Calculated properties

When CuV2Ti (P4mm, tetragonal) is calculated with PET-OMat-S (machine-learned potential), the bulk modulus B_0 is 136 GPa.

We ran DFT-PBEsol on CoLaGe (I4_1md, tetragonal) and found that its bulk modulus B_0 is 101 GPa.

We ran DFT-r2SCAN on MnPd8 (I4/mmm, tetragonal) and found that its bulk modulus B_0 is 174 GPa.

We ran MACE-MPA-0 (machine-learned potential) on InScO3 (R-3, rhombohedral) and found that its bulk modulus B_0 is 121 GPa.

We ran DFT-PBEsol on ordered YSc0.5Al0.5N2 (C2/m, monoclinic) and found that its bulk modulus B_0 is 189 GPa.

We ran MACE-MPA-0 (machine-learned potential) on NiPt2CoW2 (P4mm, tetragonal) (lattice fixed to that of Fe2CoPt2Ni) and found that its bulk modulus B_0 is 396 GPa.

We ran MACE-MPA-0 (machine-learned potential) on Zn2BeMgSe4 (I-42m, tetragonal) and found that its bulk modulus B_0 is 58 GPa.

When Mo5Hf (Cmmm, orthorhombic) is calculated with DFT-HSE06, the bulk modulus B_0 is 245 GPa.

We ran DFT-PBEsol on AlGaSrS4 (P4/nbm, tetragonal) and found that its bulk modulus B_0 is 39 GPa.

We ran MACE-MPA-0 (machine-learned potential) on ZnCu2GeTe4 (Ama2, orthorhombic) and found that its bulk modulus B_0 is 44 GPa.

We ran DFT-PBEsol on Fe11Si5 (Pm-3m, cubic) and found that its bulk modulus B_0 is 260 GPa.

We ran PET-OMat-S (machine-learned potential) on NiCo3Nb2Si4 (P-4m2, tetragonal) and found that its bulk modulus B_0 is 195 GPa.

When ordered CaSe0.25Te0.75 (Cmmm, orthorhombic) is calculated with DFT-PBEsol, the bulk modulus B_0 is 43 GPa.

We ran DFT-PBEsol on Rb2MgCdF6 (Fm-3m) and found that its bulk modulus B_0 is 67 GPa.

When AgZrHf (P4/mmm, tetragonal) is calculated with PET-MAD-S 1.6 (machine-learned potential), the bulk modulus B_0 is 100 GPa.

We ran PET-OMAD-S (machine-learned potential) on WMo15 (Pm-3m) and found that its bulk modulus B_0 is 261 GPa.

We ran DFT-r2SCAN on CdZn6Se7 (R3m) and found that its bulk modulus B_0 is 63 GPa.

We ran PET-OMat-S (machine-learned potential) on Nb2TaCr2N5 (P1, triclinic) and found that its bulk modulus B_0 is 248 GPa.

We ran PET-OMat-S (machine-learned potential) on AlFe3Nb2 (P4/mmm, tetragonal) and found that its bulk modulus B_0 is 183 GPa.

When Ta3CrW2C3 (P3m1) (on the lattice of Ta3NbW2C3) is calculated with MACE-MPA-0 (machine-learned potential), the bulk modulus B_0 is 204 GPa.

When Sn2Ni2LaMg (P-3m1, trigonal) is calculated with MACE-MPA-0 (machine-learned potential), the bulk modulus B_0 is 75 GPa.

We ran MACE-MPA-0 (machine-learned potential) on Y2Sc2InN5 (C2/m) and found that its bulk modulus B_0 is 175 GPa.

We ran PET-OMAD-S (machine-learned potential) on RuHf11 (Immm, orthorhombic) and found that its bulk modulus B_0 is 102 GPa.

When Po (R-3m, rhombohedral) is calculated with DFT-HSE06, the bulk modulus B_0 is 52 GPa.

We ran DFT-r2SCAN on AlCdRh4Sc2 (P4/mmm, tetragonal) (lattice fixed to that of Sc2Rh4TlAl) and found that its bulk modulus B_0 is 154 GPa.

We ran DFT-r2SCAN on Mg6SnSiNF (F-43m) and found that its bulk modulus B_0 is 71 GPa.

We ran rev-vdW-DF2 on IrTeF (P3m1, trigonal) and found that its bulk modulus B_0 is 60 GPa.

When Mo4Ru2Nb3 (P-3m1, trigonal) is calculated with DFT-PBEsol, the bulk modulus B_0 is 254 GPa.

We ran MACE-MPA-0 (machine-learned potential) on AuAgCa2As2 (P-6m2, hexagonal) and found that its bulk modulus B_0 is 56 GPa.

When SnIr7 (Fm-3m, cubic) is calculated with rev-vdW-DF2, the bulk modulus B_0 is 312 GPa.

We ran MACE-MPA-0 (machine-learned potential) on Ta2VCo3 (P63/mmc) and found that its bulk modulus B_0 is 214 GPa.

When Cu4MnTe4 (I-42m) is calculated with SevenNet-0 (machine-learned potential), the bulk modulus B_0 is 51 GPa.